Calculated properties

We ran r2SCAN+rVV10 on a surface Ge atom (bonded to 3 Ge, and to Ti of the adsorbate; 0.3 Å below the adsorbate-free surface's top heavy atom) beside intact adsorbed Ti(NMe2)4 on pristine p(2×2)-reconstructed Ge(100) with buckled dimers (adsorbate coverage of 0.78 per nm²) and found that its minimum bond distance r_min(Ge–Ge) is 2.44 Å, its largest bonded Ge–Ge distance is 2.49 Å and its germanium–titanium bond distance to the adsorbate is 2.82 Å.